DFT results

Formula & Symmetry & System & Functional & Remark & Result & experimental value \\
\hline
intermetallic ScHf4Zn5(110) surface & P4/mmm & slab thickness = 9.2 Å & HSE06 & doubtful: it includes the strain energy of another functional's geometry & surface energy 1.82 J/m2 & - \\
Mg2Pb3S5 (magnesium lead sulfide) & C2/m & bismuth-on-lead substitution (Bi_Pb) (site 1 of 2), 1 out of 12 & HSE06 & doubtful & theoretical widest gap near the Fermi level 0.733 eV; net spin moment of the cell 0.000 μB; largest spin moment on one atom 0.000 μB & - \\
ScNb2O6 (scandium niobium oxide) & P2_1/c & (001) facet, slab thickness = 11.3 Å & r2SCAN & - & electron affinity 4.18 eV & - \\
Li2FeAlO4 (lithium iron aluminum oxide) & Pmn2_1 & neutral lithium monovacancy (V_Li), 32 atoms per supercell & PBEsol & - & mean outward shift of the defect site's first shell of neighbours 0.153 Å; largest shift of a host atom 0.202 Å & - \\
CaCuO2 & P4/mmm & Ga substituting for Cu, 1 in 8 & LDA & - & density of states within about 0.4 eV of the Fermi level 0.153 states/eV per atom & - \\
intermetallic Ti2Ru3Ni2Al3 & P4mm & - & PBEsol & - & density of states within about 0.4 eV of the Fermi level 0.418 states/eV per atom & - \\
CuLa2LiO2S2 & P-4m2 & cadmium-on-copper substitution (Cd_Cu), 1 out of 4 & PBEsol & - & substitution energy 1.58 eV & - \\
SrHf2N3 & Immm & neutral N vacancy (4-fold site), 30-atom cell & r2SCAN & - & density of states within about 0.4 eV of the Fermi level 0.293 states/eV per atom & - \\
intermetallic V3NiIr2 & C2/m & - & r2SCAN & - & formation energy -0.47 eV/atom & - \\
Ag & Fm-3m & (311) surface, 4.9 Å film & r2SCAN & - & theoretical band gap 0.00 eV & bulk Ag (Fm-3m): band gap = 0 eV (a metal, no gap) \\
intermetallic MoPt3Cu2(101) surface & P4/mmm & slab thickness = 10.7 Å & r2SCAN+SOC & doubtful: it includes the strain energy of another functional's geometry & surface energy 2.22 J/m2 & - \\
Si5CGe4 & I-4 & vanadium-on-silicon substitution (next to 1 C), 1 out of 15 & HSE06 & - & theoretical widest gap near the Fermi level 0.943 eV; theoretical gap between filled and empty levels 0.943 eV; net spin moment of the cell 1 μB; largest spin moment on one atom 1.265 μB & - \\
intermetallic Mg3Y3Pt2Al(10-10) surface & P-62m & slab thickness = 12.9 Å & HISS+SOC & - & work function 3.20 eV & - \\
SnGeIn4Se8 & R3m & neutral indium-on-selenium antisite defect (In_Se) (next to 1 Ge and 3 In), pure-element reservoirs, 28-atom supercell & r2SCAN & - & formation energy 1.31 eV & - \\
SrAgVTe3 (strontium silver vanadium telluride) & P2_1/m & - & MACE-MPA-0 (machine-learned potential) & - & formation energy -0.71 eV/atom & - \\
infinite-layer CuSrO2 & - & - & LDA & - & density of states within about 0.4 eV of the Fermi level 0.240 states/eV per atom & - \\
Ag8Sb (silver antimonide) & I4/mmm & (100) facet, slab thickness = 8.7 Å & r2SCAN & doubtful & work function 4.25 eV & - \\
AlSr2BaO4F & I4/mcm & - & DD-r2SCANH & - & theoretical widest gap near the Fermi level 7.785 eV; theoretical gap between filled and empty levels 7.785 eV & - \\
cubic Laves phase Pt2Pu & - & - & r2SCAN & - & density of states within about 0.4 eV of the Fermi level 1.591 states/eV per atom; spin polarisation near the Fermi level 71.36 %; largest spin moment on one atom 5.276 μB & - \\
AlBAs2 & P-4m2 & - & r2SCAN+D3(BJ)-ATM & - & theoretical widest gap near the Fermi level 0.815 eV; theoretical gap between filled and empty levels 0.815 eV & - \\
4H-zinc(II) sulfide & P6_3mc & bromine-on-sulfur substitution (Br_S) (site 1 of 2), 1 out of 16 & r2SCAN+D3(BJ)-ATM+SOC & - & theoretical gap between filled and empty levels 0.000 eV & - \\
CsCoF3 (cesium cobalt fluoride) & P6_3/mmc & (11-20) facet, slab thickness = 6.2 Å & r2SCAN+SOC & - & largest spin moment on one atom 2.730 μB; largest orbital moment on one atom, in size 0.088 μB & - \\
FrCdCl3 (francium cadmium chloride) & P6_3/mmc & tellurium-on-chlorine substitution (Te_Cl), 1 out of 18 & r2SCAN & - & substitution energy 2.99 eV & - \\
NaAgIn2Te4 (sodium silver indium telluride) & I-42m & - & r2SCAN & - & mean electron effective mass 0.11 m_e & - \\